Simulation summary

[r2SCAN+rVV10] amorphous SiO2 surface carrying 4.1 × 10¹⁴ OH/cm², band of the umbrella of CH3 bonded to Si (one mode per cell) at the reacting site after the step O-H* + SiMe2(NMe2)2 → O-SiMe(NMe2)2* + CH4, 1.5 nm² per periodic cell (remark: one small patch, and a learned potential made the glass; the product may have lower forms): assigned motion's contribution to the vibrational band = 78 %